formula, space group, system, method, remark, result
reaction Ta((CH3)3CN)(N(CH3)2)(NH3)* → Ta((CH3)3CN)(N(CH3)2)(NH2)* + H* on N-terminated ε-TaN(10-11), -, -, optB88-vdW//rev-vdW-DF2, this method puts whole depositions too far uphill, ΔE_rxn (species adsorbed separately) -1.45 eV
the reaction TiCpCl3(g) + 7/2 SiH4(g) → TiSi2(s) + 3/2 SiCl2(g) + 5/2 C2H2(g) + 7 H2(g), -, -, r²SCAN+rVV10//rev-vdW-DF2, "this method missed its lab check, putting depositions too far uphill", reaction energy (electronic) 8.80 eV; reaction Gibbs energy at 200 °C with all gaseous species at partial pressures of 1 bar 4.18 eV; reaction Gibbs energy at 300 °C with all gaseous species at partial pressures of 1 bar 3.33 eV; reaction Gibbs energy at 400 °C with all gaseous species at partial pressures of 1 bar 2.46 eV
insertion reaction VOCl3 + SiF2 → VO(SiClF2)Cl2 in the gas phase, -, -, r²SCAN-D4//ωB97X-D3(BJ), "the same calculation in ωB97M-V missed its lab check on transition metals' reaction enthalpies; a species has a lower, rearranged form", heat of reaction ΔH at 298 K -116.3 kJ mol⁻¹
amorphous In-Ga oxide (In:Ga = 3:1), -, "O atom (bonded to 4 In; 2.64 Å from the defect) at an O vacancy holding one H (charge +1; as H on metal; the missing O was bonded to 4 In; nearest metals In at 2.0 Å, In at 2.2 Å, In at 2.4 Å, In at 2.6 Å and In at 3.3 Å)", LAK on r²SCAN geometries, such values missed their lab check; a learned potential made the glass, nuclear quadrupole coupling constant C_Q of ¹⁷O 1.22 MHz
gaseous Al(dmae), -, name: (2-dimethylaminoethoxo)aluminium, binary-encounter-Bethe (BEB) theory on G0W0 levels//ωB97X-D3(BJ), not checked against measurements, total electron-impact ionization cross section Q_ion(8 eV) 0.313 Å²; total electron-impact ionization cross section Q_ion(10 eV) 1.16 Å²; total electron-impact ionization cross section Q_ion(12 eV) 2.28 Å²; total electron-impact ionization cross section Q_ion(15 eV) 4.14 Å²; total electron-impact ionization cross section Q_ion(20 eV) 8.05 Å²; total electron-impact ionization cross section Q_ion(30 eV) 13.7 Å²
(0001) face of AlN with three quarters of its outermost aluminum atoms bound to NH2 and the remainder to NH3, -, "surface N atom (bonded to 2 H, N and Al; donating an H bond to N; 0.2 Å below the adsorbate-free surface's top heavy atom; one of 2 alike) beside reacted ClF3 (split into ClF2 (with no bond to the surface) and F (on H)), surface coverage 1.00 nm⁻²", HSE06 ΔSCF on r²SCAN+rVV10 geometries, "its lab check passed, but had no case like this; the slab has an unscreened polarization field; the slab's own field lowers the top's lines by roughly 0.55 eV against the substrate's; other products may be lower", "N 1s binding energy (referenced to the vacuum level of the adsorbate-free surface, calibrated to one measured line) 403.60 eV; N 1s binding energy shift relative to the substrate peak 2.84 eV"
non-crystalline HfO2 bearing 6.7 surface OH groups per nm², -, "reaction O-H* + InMe3 → O-InMe2* + CH4 (first ligand exchange), 1.19 nm² surface cell", rev-vdW-DF2//r²SCAN+rVV10, r2SCAN+rVV10 missed its lab check on barriers; one patch of a glass that a learned potential made, activation energy from the adsorbed state 0.37 eV; relative energy of the TS (separated reactants = 0) -0.55 eV; reverse activation energy relative to the adsorbed products 1.51 eV
(101)-oriented α-cristobalite SiO2 with a single-silanol surface concentration of 4.9 × 10¹⁴ cm⁻², -, "surface O atom (bonded to Si, and to In of the adsorbate; accepting an H bond from O; 0.4 Å below the adsorbate-free surface's top heavy atom) beside the adsorbed product of the step O-InMe2* + NH3 → O-InMe(NH2)* + CH4 (earlier: InMe3 binds at O-H and loses Me as CH4), surface coverage 0.61 nm⁻²", HSE06 ΔSCF on r²SCAN+rVV10 geometries, "its lab check passed, but had no case like this; the product may have lower forms", "O 1s binding energy (referenced to the vacuum level of the adsorbate-free surface, calibrated to one measured line) 536.52 eV; O 1s binding energy shift relative to the substrate peak -1.44 eV"
Si₂CN₄, Aea2, Er substitutional on C, r2SCAN, this charge state isn't settled, "net atomic charge of Er from Bader analysis, defect charge state +3 2.04 e; net atomic charge of Er from Bader analysis, defect charge state +2 2.04 e; net atomic charge of Er from Bader analysis, defect charge state +1 1.99 e; net atomic charge of Er from Bader analysis, defect charge state 0 1.95 e; net atomic charge of Er from Bader analysis, defect charge state -1 1.99 e; net atomic charge of Er from Bader analysis, defect charge state -2 2.03 e"
BN, -, "B primary knock-on atom (PKA), hexagonal BN structure, atom with 3 N neighbours, 192 atoms at 0 K, lattice from r2SCAN+rVV10, recoil direction [1 -0.49 -0.51 -0.02] (31° from a bond), passing 0.1 Å from the B atom 2.5 Å along the path, one run with a 67.5 eV recoil", HSE06 on r²SCAN geometries, not checked against measurements, total formation energy of the relaxed residual defects 14.62 eV
diffusion of the interstitial C along the coincidence interface of Al3Sc(111) with N-terminated wurtzite AlN(000-1), -, "4:13 coincidence cell, rotation angle 13.9°, AlN strained by 3.2% and 3.2%", r2SCAN, this method missed its lab check; an idealized interface, "ΔE_seg (reference: same defect in bulk Al3Sc, negative = segregation favored) -1.32 eV"
H-passivated Si(100)-2×1 (one H on every dimer atom) after H-to-Br exchange at an areal density of 1.7 nm⁻², -, "recoil ejection of SiBr from the surface, outward momentum normal to the surface imparted to the entire SiBr moiety, attached via 3 Si–Si bonds with its Si lying 2.08 Å beneath the topmost atom, 1.18 nm² simulation cell, 0 K", HSE06 on r²SCAN geometries, the same calculation in r2SCAN missed its lab check on differences between elements' cohesive energies, unrelaxed removal energy of neutral SiBr (all atoms fixed) 6.48 eV
non-crystalline Al2O3 carrying 7.2 OH per nm² of surface, -, "surface Al atom (bonded to 5 O, and to O of the adsorbate; 3.4 Å below the adsorbate-free surface's top heavy atom) beside reacted OH (turned into H2O (with H from the slab, on Al)), surface coverage 0.90 nm⁻²", PBEsol ΔSCF on r²SCAN+rVV10 geometries, "its lab check passed, but had no case like this; one small patch, and a learned potential made the glass; the surface is metastable, as it has a lower form; its calibration, in a metal, may not carry over; other products may be lower", "Al 2p3/2 binding energy (referenced to the vacuum level of the adsorbate-free surface, calibrated to one measured line) 78.93 eV"
LiRh3, "Imm2, orthorhombic", -, r²SCAN + Boltzmann transport, this method missed its lab check, "phonon-limited electrical resistivity along a at 673 K 17.5 μΩ cm; ρ_b(673 K), phonon-limited 44.4 μΩ cm; phonon-limited electrical resistivity along c at 673 K 28.0 μΩ cm; orientationally averaged phonon-limited resistivity at 673 K 26.0 μΩ cm"
4H-SiC, -, "H-vacancy pair (H_{i}–Vac_{Si}), lowest formation energy configuration for each q", HSE06, the spin is unsure; not checked against measurements, "Fermi level above E_V at which the stable charge state changes between 0 and -1, for a hydrostatic volume change of -1.5% 1.403 eV; Fermi level above E_V at which the stable charge state changes between 0 and -1, for a hydrostatic volume change of +1.5% 1.447 eV; defect level E(0/-1) − E_v, (001) biaxial strain of -2% 1.270 eV; defect level E(0/-1) − E_v, (001) biaxial strain of +2% 1.415 eV; defect level E(0/-1) − E_v in the most stable orientation, uniaxially stressed along [100] to -1% strain 1.351 eV; defect level E(0/-1) − E_v in the most stable orientation, uniaxially stressed along [100] to +1% strain 1.419 eV"
amorphous InZnO_x (In/Zn = 2/1), -, "O atom (bonded to 1 In and 2 Zn; to 2 In and 2 Zn without the defect; 3.39 Å from the defect) at an O vacancy holding two H (charge +2; as one H on metal and a hydroxyl; the missing O was bonded to 1 In and 2 Zn; nearest metals Zn at 1.7 Å, In at 2.1 Å, Zn at 2.5 Å, In at 3.4 Å and In at 3.5 Å)", HSE06 on r²SCAN geometries, such values missed their lab check; a learned potential made the glass, nuclear quadrupole coupling constant C_Q of ¹⁷O 4.97 MHz